crystal  symmetry  system  expt.  theory  remark  average electron effective mass [m_0]
MgCd$_{3}$Zn$_{3}$Se$_{7}$ (magnesium cadmium zinc selenide)  R3m, #160  (0001) plane strained biaxially by +4.5%  -  DFT-LDA  -  0.09
CdZn$_{4}$Te$_{5}$ (cadmium zinc telluride)  R3m, #160  -  -  DFT (PBEsol)  -  0.08
AlB$_{5}$N$_{6}$  Amm2, #38  pressurized to 6 GPa  -  rev-vdW-DF2  -  0.46
TlGaS$_{2}$ (thallium gallium sulfide)  I4/mcm, #140  -  -  GLLB-SC  -  0.34
HfSnSi2O8  Pm  -  -  r2SCAN meta-GGA  -  0.53
TaNbO$_{5}$ (tantalum niobium oxide)  Pm, #6  (001) plane strained biaxially by +1%  -  DFT (PBE)  doubtful  0.44
WMoS$_{2}$Se$_{2}$  P3m1, #156  (0001) plane strained biaxially by -2.4%  -  optB88-vdW  doubtful: the gap is so narrow that the bands may be inverted  0.72
ilmenite-type LiTaO$_{3}$  R$\bar{3}$, #148  -  -  GLLB-SC  doubtful  3.25
tetragonal BaTiO3  P4mm  at 2.5 GPa  BaTiO3 (P4mm): electron mass = 6.5 m_e (n-type)  MS2  -  0.66
GaAlO$_{3}$ (gallium aluminum oxide)  Cm, #8  (010) plane strained biaxially by -3%, remaining dimensions unchanged  -  DFT-LDA  -  0.33
zircon-type ScPO$_{4}$  -  (001) plane strained biaxially by +1%  -  rSCAN  doubtful  4.73
W2SSeTe2  P3m1  -1.5% biaxial strain in the (0001) plane  -  GLLB-SC  -  0.55
argutite (GeO$_{2}$)  -  -  -  PBEsol+U  -  0.23
Cs2Sn2Cl3Br3  Pmmm  -  -  DFT (PBE)  -  0.13
Sn2S3O12  R-3  -  -  DFT-LDA  -  2.06
Zn$_{5}$S$_{2}$Se$_{2}$Te  Imm2, #44  -  -  DFT (PBEsol)  -  0.11